Calculated properties

VMoN₂ (Pmm2, No. 25) / PET-OMAD-S (machine-learned potential) / energy relative to the composition-weighted average of MoN and VN in their P-6m2 forms -36.55 meV per atom